DFT results

formula; symmetry; system; theory; remark; result
famatinite Cu3SbS4; I-42m; Re substituting for Cu (site 1 of 2), 1 in 12; PBEsol; -; energy of substitution 1.48 eV
monoclinic Pt-Zn-Au compound Pt2ZnAu; C2/c, #15; -; LDA; -; atomic volume 14.8 Å³/atom
hexagonal Ca-Ni-Cu compound CaNiCu4; P-6m2, #187; neutral native calcium interstitial, 36-atom cell, from the pure elements; r2SCAN; -; E_form 2.87 eV
tetragonal iron aluminum germanide FeAlGe; P42/mmc, #131; -; HSE06; -; "elastic stiffness c33 387.4 GPa; elastic stiffness c44 67.28 GPa; Poisson's ratio (Hill) 0.265"
orthorhombic rubidium copper vanadium sulfide RbCu2VS4; Ama2, #40; chlorine atom occupying a sulfur lattice site (next to 2 Cu and 1 V), 1 in 16; r2SCAN; -; energy of substitution 0.14 eV
ReAgF6; R-3; Mn substituting for Re, 1 in 4; HSE06; -; "DOS within ~0.4 eV of E_F 0.172 states/eV per atom; spin polarization near E_F 85.24 %; total spin magnetic moment of the cell 8 μ_B; highest spin magnetic moment among all atomic sites 2.721 μ_B"
tetragonal Nb-Al-W compound NbAl2W12; I4/m, #87; -; PBEsol; -; "elastic stiffness c33 435.0 GPa; elastic stiffness c44 130.1 GPa; maximum zone-centre phonon frequency ω_max of the modelled cell 316.0 1/cm; E_mix (ref. AlW4 and NbW4, both I4/m) 22.73 meV atom⁻¹; Poisson's ratio (Hill) 0.310; polycrystalline longitudinal sound velocity 5.099 km/s"
monoclinic InGa3P3Sb; Cm, #8; -; GFN1-xTB (tight binding); -; atomic volume 24.4 Å³/atom
Rb2NaRhBr6; P-3m1; (11-20) surface, 11.0 Å film; PBEsol; -; specific surface energy 0.14 J m-2
K2CdSnS4; C2; (100) surface, 10.6 Å film; PBEsol; -; ionization potential 5.75 eV
In2Ga3As4Sb; I-4m2; -; PET-MAD-S 1.6+D3(BJ) (machine-learned potential); -; "elastic stiffness c44 38.26 GPa; Poisson's ratio (Hill) 0.277; theoretical Vickers hardness (H_v, empirical model) 4.635 GPa; polycrystalline longitudinal sound velocity 4.232 km/s; polycrystalline transverse sound velocity 2.351 km/s; Debye temperature derived from elastic moduli 264.1 K"
Ni2CuAl4; R-3m; (11-20) surface, 10.1 Å film; HSE06; doubtful: it includes the strain energy of another functional's geometry; specific surface energy 1.55 J m-2
monoclinic W-Mo compound W5Mo; C2/m, #12; -; r2SCAN; -; DOS within ~0.2 eV of E_F 0.435 states/eV per atom
La3Pt2Cu4; -; (001) film, about 8 Å thick ({10-11} on the underlying hexagonal axes), with Ag for the outermost Cu; r2SCAN; -; E_vac − E_F 3.45 eV
A15 Nb3Al; Pm-3n; As substituting for Nb, 1 in 24; r2SCAN+SOC; -; DOS within ~0.4 eV of E_F 0.961 states/eV per atom
trigonal Ti-Nb-Zn compound Ti3NbZn8; P3m1, #156; aluminum atom occupying a zinc lattice site (site 1 of 4), 1 in 24; PBEsol; -; "DOS within ~0.4 eV of E_F 0.801 states/eV per atom; spin polarization near E_F -10.91 %; total spin magnetic moment of the cell 8.461 μ_B; highest spin magnetic moment among all atomic sites 0.969 μ_B"
orthorhombic cobalt aluminum germanide Co6Al5Ge; Cmmm, #65; (010) slab, 12.0 Å film; BEEF-vdW; -; magnetic moment per atom 0.00 Bohr magnetons per atom
orthorhombic Ca-Co-Ga compound CaCoGa4; Pmma, #51; neutral antisite gallium on the calcium sublattice, 24-atom cell, from the pure elements; r2SCAN; -; E_form 2.33 eV
monoclinic tritin tetroxide; P21/c, #14; iridium atom occupying a tin lattice site (6-fold site), 1 in 12; rVV10; -; energy of substitution 3.14 eV
orthorhombic radium silver tin sulfide RaAg2SnS4; I222, #23; neutral vacant tin site, 32-atom cell; r2SCAN; doubtful: the moment doesn't fit the electron count, so bands are partly filled on this k-mesh; "calculated widest gap in the density of states around E_F 0.893 eV; calculated HOMO-LUMO energy gap ΔE_HL 0.000 eV"
orthorhombic sodium palladium chromium fluoride Na2PdCrF7; Imma, #74; -; PET-OMat-S (machine-learned potential); -; maximum zone-centre phonon frequency ω_max of the modelled cell 534.1 1/cm
Cs2GeBr3Cl2I; Cm; -; HSE06; -; average electron effective mass 0.50 m_0
trigonal zirconium cobalt nickel germanide ZrCo3Ni3Ge6; P31m, #157; neutral vacant nickel site, 39-atom cell, from the pure elements; HSE06; doubtful: it includes the strain energy of another functional's geometry; E_form 1.03 eV
KCuTe; P-6m2; (11-20) surface, 15.4 Å film; r2SCAN; -; ionization potential 3.73 eV
SrRu2GeAs; I4mm; -; HSE06; -; DOS within ~0.4 eV of E_F 0.347 states/eV per atom
zinc-blende mercuric selenide; F-43m, #216; zirconium atom occupying a mercury lattice site, 1 in 16; r2SCAN; -; "lattice parameter a 6.230 angstrom; mean dopant–neighbour distance over the 4 closest atoms 2.564 angstrom; volume change per atom 2.251 %"
monoclinic SbTeSe; C2/m, #12; (100) slab, 12.5 Å film; HSE06; -; calculated band-gap energy 0.00 eV
monoclinic Ba3Si2As4; C2/c, #15; (001) slab, 12.9 Å film; HSE06; -; "avg. NN distance r_NN 2.654 angstrom; slab thickness d between the centres of the outermost atoms 9.987 angstrom; shortest interatomic distance 2.277 angstrom"
NbWSe2Te2; Cm; Bi substituting for Se (site 1 of 4), 25% Bi; HISS; doubtful: the average over energy may be far from the value at the Fermi level itself, and can even change the other way; DOS within ~0.4 eV of E_F 0.397 states/eV per atom
monoclinic Y-Ir-Ni compound Y2IrNi; P21/m, #11; (100) slab, 10.4 Å film; optPBE-vdW; doubtful: it includes the strain energy of another functional's geometry; specific surface energy 1.07 J m-2
tetragonal barium chromate; I41/amd, #141; (110) slab, 8.3 Å film; r2SCAN; -; specific surface energy 0.39 J m-2
rhombohedral copper titanium chromium sulfide Cu2Ti3CrS8; R-3m, #166; -; PBEsol; "not the ground state; doubtful"; spin polarization near E_F -6.64 %